According to SevenNet-0+D3(BJ) (machine-learned potential), orthorhombic VAlO$_{4}$ in Cmcm, no. 63 has a volume per atom of 11.0 Å³ per atom.

At the r2SCAN level, orthorhombic HgCdTe$_{2}$ in Pmm2, no. 25 shows a volume per atom of 35.4 Å³ per atom.